Calculated properties

the reaction star-C4* → CCC* + C* on Si-terminated tetragonal WSi2(112) (star-C4: three bare carbon atoms around a fourth) was studied in optB88-vdW//rev-vdW-DF2 (remark: not checked against measurements; the surface itself rearranges), where its ΔrE for separately adsorbed species equals -0.45 eV. the reaction AlI* → Al* + I* on Mo(111) was studied in r2SCAN+rVV10//rev-vdW-DF2 (remark: this method puts whole depositions too far uphill), where its ΔrE for separately adsorbed species equals -0.82 eV. the surface reaction CCHCCHCHCHCO_ads → CCHCHCHCCHC_ads + O_ads on single-crystal Rh(111) was studied in optB88-vdW//rev-vdW-DF2 (remark: not checked against measurements), where its ΔrE for separately adsorbed species equals -0.10 eV. Within r2SCAN+rVV10//rev-vdW-DF2, the elementary step Ru(cyclo[CH2CHCHCHCHCH])* → Ru* + cyclo[CH2CHCHCHCHCH]* over RuAl(100) with Al termination (remark: this method puts whole depositions too far uphill) is found to have a ΔrE for separately adsorbed species of 1.20 eV. Within HSE06-D3(BJ)//r2SCAN+rVV10, the etch step (*N)2SiF2 + HF(g) + NH3(g) → (*N)SiF3 + *NH + NH3(g) (HF breaking the Si-N back bond, with NH3 as the proton's relay; once the site has reacted with 1 HF; the site also has a dative bond to *NH2) on β-Si3N4(0001) with 6.0 OH and 6.0 NH per nm² (1.50 nm² cell) (remark: not checked against measurements; other bonds change too; the surface is metastable, as it has a lower form) is found to have a reaction energy E_rxn (separated reactants to separated products, best of the sites sampled) of -1.58 eV. The reaction Hthd → C11H19O2* + H* (in which further bonds part too; Hthd = 2,2,6,6-tetramethyl-3,5-heptanedione (enol)) on clean W(110) (in-plane cell area 1.48 nm²) was studied in RPBE//r2SCAN+rVV10 (remark: not checked against measurements; other bonds change too), where its ΔEr for forming the adsorbed products from the non-interacting reactants equals -0.28 eV. the reaction Ti(CH3NCH2)(N(CH3)2)2(Cp)* → Ti(N(CH3)2)2(Cp)* + CH3NCH2* on N/Ti-terminated TiN(100) was studied in RPBE//rev-vdW-DF2 (remark: this method puts whole depositions too far uphill), where its ΔrE for separately adsorbed species equals -0.39 eV. the surface reaction SiCl3_ads → SiCl2_ads + Cl_ads on single-crystal Ru(0001) was studied in RPBE//rev-vdW-DF2 (remark: not checked against measurements), where its ΔrE for separately adsorbed species equals -0.76 eV.